{"compound": "CaBi", "space_group": "P63/mmc", "system": "element: Bi", "method": "r²SCAN with spin-orbit coupling", "Bi EFG V_zz [10²¹ V/m²]": 89.71, "Bi quadrupolar asymmetry parameter η_Q": 0.00, "absolute value of the ²⁰⁹Bi quadrupole coupling eQV_zz/h [MHz]": 915.4, "highest pure quadrupole resonance frequency of bismuth-209 [MHz]": 152.6}
{"compound": "SrCa3Bi2O2", "space_group": "No. 42", "method": "r2SCAN meta-GGA", "Bi EFG V_zz [10²¹ V/m²]": 108.92, "Bi quadrupolar asymmetry parameter η_Q": 0.04, "highest pure quadrupole resonance frequency of bismuth-209 [MHz]": 185.2}